Cu2ZnIn2Se5 (Cm, monoclinic) was studied in DFT-HSE06, where its calculated minimum direct energy gap equals 0.766 eV.